r²SCAN run on Ruddlesden–Popper Sr3Sn2O7 (001) (Cmc2_1) finished: ionization potential = 4.35 eV